{"formula": "oxygen at the Σ7 (21-30)[0001] symmetric tilt grain boundary in hcp ruthenium", "case": "solute coverage of one atom per 0.61 nm²", "xc": "r²SCAN", "remark": "not checked against measurements; the host has moments that may be an artifact", "free-surface segregation energy from an interstitial site in bulk Ru (negative if bound) (solute at its most stable site on either fracture surface) [eV]": -4.05}